With r²SCAN, we obtain for a sodium–carbon defect pair (Na(i)–C(Si)) in quartz (silicon dioxide) (P3_221) (lowest-energy configuration for each charge state) (remark: the pair may not be bound; the supercell may bias an open shell's anisotropy; not checked against measurements) a strain derivative of the defect formation energy, dE_f/dε, for biaxial tension in the (001) plane, q = +2, E_F at the VBM of -4 meV/%, a dE_f/dε for uniaxial stress ∥ [100] (ε > 0 in tension, q = +2, E_F = E_VBM, min. over orientations) of -41 meV/% and a maximum strain derivative of the defect formation energy over orientations, uniaxial tension along [100], charge state +2, Fermi level at the VBM of 69 meV/%.

Calculations on the reaction ZrI4* + AlI3* → AlI4* + ZrI3* on Al-terminated D023-ZrAl3(110) with r²SCAN+rVV10//rev-vdW-DF2 (remark: the same calculation in rev-vdW-DF2 missed its lab check; the path's real top is probably higher; only an estimate, as no saddle converged; further bonds break past the saddle; the top lies below the separated reactants or products) yield an activation barrier from reactants adsorbed at infinite separation of 0.84 eV.

With r²SCAN on r²SCAN+rVV10 geometries, we obtain for one He atom in Ta3N5 (amorphous) (at one cell's bottleneck, in a ring of 4 Ta and 4 N atoms, centred 1.84 Å from the nearest atom of the undisturbed glass, closest contact He to N 2.04 Å) (remark: not checked against measurements; a learned potential made the glass; bonds of the glass change) an activation energy for permeation, from the gas phase to the top of the easiest path through the glass of 1.97 eV and a diffusion barrier (highest point on the lowest-barrier path through the glass, relative to the lowest-energy site) of 1.64 eV.

With r²SCAN+rVV10, we obtain for the reaction H2O → OH* + H* (dissociative adsorption) on hexagonal BN monolayer (in-plane supercell area of 1.35 nm²) (remark: this method missed its lab check on barriers) an energy barrier relative to the adsorbed reactants of 1.53 eV, a transition-state energy relative to the separated reactants of 1.38 eV, a reverse barrier height of 0.28 eV and an overall activation energy (maximum energy increase from any state to any later state) of 1.53 eV.

With r²SCAN, we obtain for solute Rh atoms in cubic cobalt disilicide (Fm-3m) (Δμ_i ≤ 0 and vacancy E_f ≥ 0 as the only bounds on the rich limits, no limits from other compounds) (remark: this method missed its lab check; this route is in doubt) an activation energy for Co-vacancy-mediated diffusion at equilibrium under Co-rich conditions, referenced to the most stable site of 5.12 eV, an equilibrium activation energy Q for diffusion via Si vacancies in the Co-rich limit, measured from its lowest-energy site of 3.84 eV, an equilibrium activation energy Q for diffusion via Co vacancies in the Si-rich limit, measured from its lowest-energy site of 3.28 eV and an activation energy for Si-vacancy-mediated diffusion at equilibrium under Si-rich conditions, referenced to the most stable site of 5.70 eV.

Calculations on O_i in the interfacial region of SiO2 on Si(111) (2.5 Å into the Si from interface 2, bonded to 2 Si at charge 0, Fermi level at the VBM of Si, against O2 molecules) with r²SCAN (remark: one site in one model; not checked against measurements) yield an E_f (q = 0) of -3.00 eV.

With PBE0-D3(BJ) on r²SCAN+rVV10 geometries, we obtain for the reaction Si-N + HCl → Si-Cl + H-N of one molecule with one Si-N bond in amorphous Si52N56H16 (a model of Si-rich SiN:H at 13 at.% H concentration) (representative scissile bond of 1.71 Å, attacked Si center 4-fold coordinated by N, departing N 3-fold by Si, angled 105° and 117° from that bond) (remark: the glass is a bond-switching model; the attacked bond doesn't fully break) a calculated E_LUMO − E_HOMO at Γ for the TS cell of 3.93 eV and a calculated E_g(Γ) of the product cell of 3.93 eV.

With RPBE//rev-vdW-DF2, we obtain for the surface reaction Ta(CH3O)3(NH)(ads) + H(ads) → Ta(CH3O)2(NH)(ads) + CH3OH(ads) on N-terminated ε-TaN(10-11) (remark: a lower path, on which other bonds change too, may exist; only an estimate, as no saddle converged) an activation barrier from reactants adsorbed at infinite separation of 1.87 eV.

Calculations on Cl interstitial in amorphous In-Ga-O (In:Ga = 1:5) (at a site where it rests at charge -1 as a chloride ion, with Cl bonded to Ga at 2.51 Å, Fermi level at the conduction band minimum, against ½Cl2) with r²SCAN (remark: a learned potential made the glass; not checked against measurements; one site in one model) yield an E_f (q = -1) of -1.76 eV.

With r²SCAN+rVV10, we obtain for Sc-doped polar orthorhombic ZrO2 (Pca2₁) with Sc on 12.5% of cation sites and charge-compensating vacancies on 3.12% of O sites ((111) film with ε_xx = ε_yy = 0% in the film plane, one Zr28Sc4O62 SQS supercell, homogeneous reversal, former spacer layers carrying the polarization afterwards and former polar layers acting as spacers) (remark: the polar phase is strongly distorted) a volume per cation site at the transition state of 33.80 Å^3 and a calculated band gap (at the transition state) of 4.12 eV.

Calculations on an O atom (neighbours Ga at 1.83 Å (which has 5 O), Ga at 1.90 Å (5 O), Zn at 2.18 Å (6 O)) in Ga-Zn-O in the amorphous phase (Ga:Zn at. ratio 1:1) (quenched structure 4, no defects, broadening of 1 eV, energy axis shifted so the ZnO peak matches experiment) with r²SCAN with half a core hole (remark: not checked against measurements; a learned potential made the glass) yield an O K-edge absorption cross section at the 1st of 2 peaks of 1.26 Mb and a maximum cross-section σ_max of O K-edge absorption peak 2 of 2 of 0.75 Mb.

Calculations on a Ga atom (with a share of the trapped electrons; neighbours O at 1.86, 1.91 and 2.28 Å; H at 1.79 Å; nearest metal Ga at 2.47 Å; 1.38 Å from the defect) at an O vacancy holding one H (charge -1; as H on metal; the missing O was bonded to 2 Ga; nearest metals Ga at 1.4 Å, Ga at 1.7 Å, Ga at 2.6 Å, In at 2.9 Å and In at 3.5 Å) in In-Ga-O in the amorphous phase (In:Ga at. ratio 1:2) with r²SCAN (remark: such values missed their lab check; a learned potential made the glass; metals trap two of the electrons, and in HSE06 such forms are almost never as stable as charge +1) yield a C_Q (e²qQ/h) of ⁷¹Ga of -23.5 MHz and a quadrupolar asymmetry parameter η_Q of 0.89.

With rev-vdW-DF2 with HSE06 band edges, we obtain for a copper-on-aluminum substitution in YAG (yttrium aluminum garnet) (substitutional 16a site bonded to 6 O, mean bond length at the site 1.92 Å, atoms exchanged with the pure elemental phases) (remark: not checked against measurements) a formation energy for E_F in the middle of the band gap of 7.35 eV and a thermodynamically stable charge state at E_F = E_VBM + E_g/2 of -1 e.

With HSE06, we obtain for Zn replacing Hf near the interface of an amorphous HfO2 layer on amorphous InGa3Zn2O8 (in a-HfO2 at 1.0 Å from interface 1, site with 5 bonds to O, E_F set at the a-InGa3Zn2O8 valence-band edge, against hcp Zn and hcp Hf phases) (remark: one site in one model; a hybrid's energy for a metal is a doubtful reference; not checked against measurements) an E_f (q = +1) of 6.88 eV, an E_f (q = 0) of 8.44 eV and an E_f (q = -1) of 11.02 eV.

Calculations on tetragonal (P42/nmc) HfO2 with La on 9.38% of the cation sites and V on 9.38% of the cation sites (stress-free, one quasi-random Hf26La3V3O64 cell) with r²SCAN (remark: the same calculation in r2SCAN+rVV10 missed its lab check; the tetragonal cell is distorted, and is tetragonal only on average) yield a tr(ε^S)/3 (static, relative) of 33.5, a smallest principal component of the clamped static dielectric tensor of 24.1, an intermediate principal static κ at fixed strain of 36.7 and a greatest principal value of the static relative permittivity tensor at zero strain change of 39.6.

Calculations on B-Gd co-doped wurtzite AlN with 8.33% B and 8.33% Gd on the cation sites (σ = 0, Al40B4Gd4N48 SQS (one configuration), lowest path found for P reversal of 48 f.u., no constraint on the path) with LDA (remark: not checked against measurements) yield a ferroelectric switching barrier of 75.8 meV per formula unit.

With HSE06, we obtain for an As vacancy near the pseudomorphic In0.5Ga0.5As/InP(001) interface (depth in In0.5Ga0.5As = 6.6 Å relative to interface 1, first-shell neighbours 2×Ga, 2×In) (remark: one site in one model) a total spin moment in charge state -1 of 0.00 μB and a shortest Ga-In distance across the vacancy in charge state -1 of 2.83 angstrom.

Calculations on a C atom (in C4H13N2Si; bonded to 3 H and N; C-N 1.45 Å) of reacted SiH(NMe2)3 (split into C4H13N2Si (on Si) and C2H6N (on Si)) on clean Si(100)-p(2×2) with buckled dimers (surface coverage 0.85 nm⁻²) with PBEsol ΔSCF on r²SCAN+rVV10 geometries (remark: not checked against measurements; other products may be lower) yield a ΔBE(C 1s) vs. C bonded to 3 H and N in SiH(NMe2)3(g) of -0.22 eV.

With DD-r²SCAN, we obtain for a vacancy–titanium defect pair (V(O)–Ti(Hf)) in tetragonal hafnium orthosilicate (I4_1/amd) (lowest-energy configuration for each charge state) (remark: not checked against measurements) a (+1/0) level relative to the valence band maximum of 4.73 eV, a pressure coefficient of the energy separation from the VBM up to the (+1/0) level of -60 meV/GPa and a pressure coefficient of E_C − ε(+1/0) of 84 meV/GPa.

Calculations on an O atom (neighbours Ga at 1.88 Å (which has 4 O), In at 2.06 Å (4 O), In at 2.08 Å (5 O); 2.71 Å from the defect) at an O vacancy holding one H (charge +1; as H on metal; the missing O was bonded to 4 In; nearest metals In at 2.2 Å, In at 2.2 Å, In at 2.5 Å, In at 2.6 Å and Ga at 3.6 Å) in In-Ga-O in the amorphous phase (In:Ga at. ratio 2:1) with LAK ΔSCF on r²SCAN geometries (remark: not checked against measurements; a learned potential made the glass; without the cell's charged background, about 0.2 eV higher per unit of positive charge) yield a ΔE_B(O 1s) with respect to the pristine-film O average of 0.24 eV.

Calculations on an O atom (bonded to 3 Ga and 1 Zn at 1.88 to 2.39 Å) in Ga-Zn-O in the amorphous phase (Ga:Zn at. ratio 5:1) (defect-free, melt-quenched sample 5) with HSE06 on r²SCAN geometries (remark: such values missed their lab check; a learned potential made the glass) yield a ¹⁷O QCC (C_Q) of 3.16 MHz.

With HISS, we obtain for an As vacancy with added NH near the interface of Al2O3 on As-terminated In0.5Ga0.5As(001) (d = 1.1 Å into In0.5Ga0.5As, interface 1: upper As-term. In0.5Ga0.5As(001)/Al2O3) (remark: one site in one model; not checked against measurements) a reaction energy for passivation exchanging atoms with gas-phase N2 and H2, Fermi level at mid-gap of In0.5Ga0.5As, exothermic negative of -1.56 eV and a passivation reaction energy (negative if exothermic) from NH3, releasing H2 (Fermi level at mid-gap of In0.5Ga0.5As) of -0.33 eV.

With RPBE//rev-vdW-DF2, we obtain for the reaction Ru(CH2C(CH)CH2)(CO)3* → Ru(CO)3* + CH2C(CH)CH2* on Ru(0001) precovered with 12.6 O per nm² (in-plane cell area 1.59 nm²) (remark: the barrier may be too high, as the path starts above the reactants' lowest state) an activation energy (E_a) relative to the adsorbed reactant state of 0.97 eV and an activation barrier for the back reaction starting from separately adsorbed products of 1.92 eV.

Calculations on MoO2Cl2* → MoOCl2* + O* on Mo(321) precovered with 5.4 Si/nm² (in-plane cell area 1.11 nm²) with optB88-vdW//rev-vdW-DF2 (remark: the same calculation in rev-vdW-DF2 missed its lab check on clean surfaces' barriers; it may split as it lands) yield an activation energy (E_a) relative to the adsorbed reactant state of 0.35 eV.

With r²SCAN, we obtain for a scandium-on-gallium substitution in CuAu-I ordered In0.5Ga0.5As (P-4m2) (In and Ga in alternate (001) planes (the real alloy is mostly random), charge 0, atom: As with 1 Ga at 2.45 Å, 1 Sc at 2.62 Å and 2 In at 2.62 Å, 2.6 Å from the defect) a net Bader charge on As in the ground state of -0.95 e and a change in As Bader charge relative to the perfect crystal of -0.26 e.

With rev-vdW-DF2, we obtain for Mo(C6H6) adsorbed on Si-terminated Mo3Si(110) with 17.7 × 10¹⁴ atoms/cm² of predeposited Si (in-plane cell area 1.35 nm²) (remark: the search may have missed a lower arrangement of the layer) a closest Mo(ads)–Si(surf) contact of 2.50 angstrom, a longest intra-adsorbate Mo-C bond length of 2.35 angstrom and a longest C–C bond in the adsorbed species of 1.43 angstrom.

With PBEsol on HSE06 geometries, we obtain for a scandium–lithium defect pair (Sc(Ga)–Li(Ga)) in gallium(III) nitride (charge 0, spin 1, about Cs symmetry, nucleus: Sc with 4 N at 2.02 to 2.11 Å, part of the defect, 4.61 Å from the atom with the most spin) a local spin population from Voronoi analysis of 0.017 electrons.

With optB86b-vdW on r²SCAN geometries, we obtain for Cr migration by the vacancy mechanism in TiSi2 (Cmcm) (on Ti's site, paired with a vacancy of Ti, axes a < c < b) a magnetic moment of Cr in the lowest-energy state of 0.65 μB.

With r²SCAN, we obtain for an O atom (bonded to 2 Ga and 1 Zn; 3.54 Å from the defect) at an O vacancy (charge +2; the missing O was bonded to 4 Zn; nearest metals Zn at 1.9 Å, Zn at 2.1 Å, Zn at 2.4 Å, Zn at 3.0 Å and Zn at 3.3 Å) in amorphous Ga-Zn oxide (Ga:Zn = 1:2) (remark: not checked against measurements; a learned potential made the glass; without the cell's charged background, about 0.2 eV higher per unit of positive charge; with the core hole its sign may differ) an O 1s binding energy shift without final-state effects, relative to the O average in the defect-free film of -0.02 eV and an initial-state chemical shift of the O 1s XPS binding energy from the same atom's defect-free value of -0.05 eV.

Calculations on rutile TiO2 with 2 La_Ti and 2 Li_i per 8-f.u. cell (minimum-energy configuration among those tried, relaxed to σ = 0, SG P1, ideal rutile axes a ≤ b, one domain, 0 K, constant strain) with LDA (remark: the same calculation in r2SCAN+rVV10 missed its lab check; the rutile cell is partly reconstructed; another form of the cell is lower in this method; undoped rutile TiO2 comes out much too soft) yield an isotropic average of the static dielectric tensor of 20.4, a static dielectric constant along a of 21.4, a static ε_r along b of 20.6 and a static permittivity ε_c of 19.1.

With HSE06, we obtain for Hg on Mg's site in MgO (Fm-3m) (charge +1, spin 1/2, about D4h symmetry, nucleus: Mg with 6 O at 2.06 to 2.14 Å, 3.03 Å from the atom with the most spin, mean of 4 alike) a ²⁵Mg nuclear quadrupole coupling constant of 1.89 MHz, an electric field gradient asymmetry parameter of 0.67, a local spin population from Voronoi analysis of -0.004 electrons and an integrated p spin density inside the atomic PAW sphere of -0.001 electrons.

Calculations on lone strontium atom on a free-standing one-layer 1T-HfS2 membrane with one missing S atom in the top face with rev-vdW-DF2 on r²SCAN+rVV10 geometries (remark: the same calculation in r2SCAN+rVV10 missed its lab check; the path didn't fully converge) yield a transition-state energy for penetration relative to the free atom of -0.01 eV and an energy at the top of the pass-through path measured from the adatom state on the pristine monolayer of 3.38 eV.